First-principles data

compound; symmetry; case; theory; result
monoclinic barium molybdenum oxide (BaMo2O5); C2/m; constrained to the BaTi2O5 lattice; PBEsol; density of states within about 0.4 eV of the Fermi level 0.414 states/eV per atom
monoclinic barium tin titanium oxide (BaSnTi2O6); Cm; -; r2SCAN; "density 5.765 g/cm³; mean distance to the nearest neighbour 1.990 Å; lattice constant a 5.817 Å; lattice constant b 5.670 Å; lattice constant c 7.819 Å; β of the conventional cell 90.00 °"
orthorhombic LaMoAl4 intermetallic; Pmma; -; PET-OMat-S (machine-learned potential); volume 20.1 Å³ per atom
cubic La3Au3Bi4 intermetallic; I-43d; 0.5 GPa; PBEsol; volume 26.8 Å³ per atom